DFT results

Formula, Space group, Functional, Remark, Result
ordered Ta0.5Nb0.5O2, "P2_1/c, No. 14", DFT-r2SCAN, -, shortest distance from Nb to its first shell of neighbours 2.009 Å; longest distance from Nb to its first shell of neighbours 2.099 Å
ordered Ta0.2Nb0.8N, "Cm, No. 8", DFT-r2SCAN, -, shortest distance from Nb to its first shell of neighbours 2.228 Å; longest distance from Nb to its first shell of neighbours 2.242 Å
Y2TaNbO8, "C2, No. 5", DFT-PBEsol, doubtful, shortest distance from Nb to its first shell of neighbours 1.851 Å
ordered NbAs0.5P0.5, "Cm, No. 8", DFT-PBE, -, shortest distance from Nb to its first shell of neighbours 2.531 Å; longest distance from Nb to its first shell of neighbours 2.643 Å
Nb5VN3, Cm, DFT-PBE, -, shortest distance from Nb to its first shell of neighbours 2.129 Å; longest distance from Nb to its first shell of neighbours 2.208 Å